First-principles data

According to MACE-MPA-0 (machine-learned potential), W2Ir2ZrHf (space group Imm2) has a formation enthalpy of -0.52 eV per atom.
At the MACE-MPA-0 (machine-learned potential) level, Ni2CoSr (space group R-3m) shows a formation enthalpy of 0.01 eV per atom.
At the PBEsol+D3(BJ) level, Al2Ga2SbP3 (space group Pm) (remark: doubtful: it includes the strain energy of another functional's geometry) shows a formation enthalpy of -0.29 eV per atom.
At the PBEsol level, TaW5Mo6 (space group Immm) shows a formation enthalpy of -0.06 eV per atom.
At the r2SCAN+rVV10 level, PtLi2O3 (space group C2/m) shows a formation enthalpy of -1.53 eV per atom.
According to rev-vdW-DF2, W2VMoSe8 (space group P2) has a formation enthalpy of -0.50 eV per atom.
When Ni3B (orthorhombic, Pnma) is measured, the formation enthalpy is -88.9 kJ/mol (298 K). At the HSE06 level, Ni3B (space group I-42m) (remark: doubtful: it includes the strain energy of another functional's geometry) shows a formation enthalpy of -0.10 eV per atom.
According to r²SCAN, NiK2Cl4 (space group I4/mmm) has a formation enthalpy of -1.72 eV per atom.
At the r2SCAN+SOC level, Ga2InAs2Sb (space group I-4m2) (remark: doubtful: it includes the strain energy of another functional's geometry) shows a formation enthalpy of -0.33 eV per atom.
According to r²SCAN, SnZnYb (space group P63mc) (remark: doubtful) has a formation enthalpy of -0.61 eV per atom.
According to BEEF-vdW, AuBa2N (space group R3m) (remark: doubtful: it includes the strain energy of another functional's geometry) has a formation enthalpy of -0.65 eV per atom.
At the LDA level, MgCd2Sc6In3 (space group C2/m) (remark: doubtful: it includes the strain energy of another functional's geometry) shows a formation enthalpy of -0.41 eV per atom.
In experiments on TiZrO4 (Pbcn), the formation enthalpy is -2024.1 kJ/mol (298 K). According to r2SCAN+rVV10, TiZrO4 (space group Pmma) (remark: doubtful: it includes the strain energy of another functional's geometry) has a formation enthalpy of -3.49 eV per atom.
At the vdW-DF3-opt2 level, Ti6TaMoCu4 (space group I4/mmm) shows a formation enthalpy of -0.06 eV per atom.
At the LDA level, β′-Mg9Si5 (remark: doubtful: it includes the strain energy of another functional's geometry) shows a formation enthalpy of -0.14 eV per atom.
According to PBEsol, Sc5PAs4 (space group Immm) has a formation enthalpy of -1.43 eV per atom.